Computed values

At the DFT-r2SCAN level, Ba5Pd6 [Cmmm] shows a magnetic moment of 0.00 μB/atom.